Computed values

* orthorhombic ordered InP₀.₂₅As₀.₇₅ [Pmm2, orthorhombic]: PBE ΔE_f -0.24 eV atom⁻¹
* orthorhombic AsCoCuGa [Pmn2₁, orthorhombic]: PET-OMat-S (machine-learned potential) atomic volume 14.2 Å^3/atom